compound, space group, theory, refractive index extrapolated to infinite wavelength, high-frequency relative permittivity, n at 589 nm, zero-frequency electronic birefringence Δn(0), refractive-index anisotropy at 589 nm, V-number
Dy(IO₃)₃·2H₂O, "P1̄, No. 2", r2SCAN+rVV10 shifted to the HSE06 gap, 1.93, 3.74, 1.98, 0.057, 0.063, 31